Compound  Symmetry  System  Method  Remark  Result
WMoSe2Te2  P21/m  (001) biaxial strain, ε = -1.6%  PBE+D3(BJ)  -  length of lattice vector a 5.995 Å; unit-cell parameter b 3.309 Å; cell parameter along the c axis 13.73 Å; ρ 8.509 g/cm³; average distance from each atom to its closest neighbor 2.614 Å; minimum first-shell coordination distance d_min of Se 2.509 Å
ZrHfO4  P-4m2  -  PET-OMAD-S (machine-learned potential)  without LO-TO splitting  highest phonon wavenumber at q = 0 (without LO–TO splitting) 638 cm⁻¹
FeCo3GeSi3  R3  -  PET-OMat-S (machine-learned potential)  -  G_H 104.0 GPa; Young's modulus E in the Hill approximation 264.6 GPa; elastic stiffness constant C11 330.9 GPa; elastic stiffness constant C12 121.6 GPa; elastic stiffness constant C13 124.8 GPa; elastic stiffness constant C33 334.9 GPa
silicon ditelluride (SiTe2)  I-42d  -  GLLB-SC  -  direction-averaged hole mass m_h (harmonic mean) 0.394 m₀